Simulation summary

Task: estimate the HSE06 hybrid DFT result for the (102) facet of ordered Hf0.5Zr0.5O2 (space group P-4m2) (terminated by a half layer of O over a half layer of O and Zr, from the bulk band edges).
Answer: E_vac − E_CBM 3.0 eV

Task: estimate the r²SCAN+rVV10 result for the (0001) facet of La3TiSb5 (space group P63/mcm) (terminated by a half layer of TiSb2 over La3Sb3).
Answer: surface energy 1.1 J/m²

Q: What does r²SCAN+rVV10 give for the (20-1) facet of Ga2Se5 (space group C2/m) (terminated by Se over Se and Ga, from the bulk band edges)?
A: The E_vac − E_CBM is 4.1 eV.

Task: estimate the r²SCAN+rVV10 with HSE06 band edges result for the N self-interstitial in La4N2Se3 (space group C2/c) (remark: further charges may be stable).
Answer: number of unpaired spins in charge state +3 0.00, number of unpaired spins in charge state 0 1, number of unpaired spins in charge state -1 0.00 and number of unpaired spins in charge state -3 0.00